DFT results

Crystal & Symmetry & Theory & Electronic dielectric permittivity ε$_{el}$ (r2SCAN meta-GGA) \\
\hline
cubic perovskite O$_3$SiSr & - & r2SCAN & 3.67 \\
F$_7$Sb$_2$ & P2$_1$/m, monoclinic & r2SCAN & 2.66 \\